DFT results

At the Stillinger-Weber (force field) level, ordered Zn0.25Hg0.75S (space group R3m) (remark: without LO-TO splitting) shows a highest zone-center phonon frequency of 443 cm⁻¹.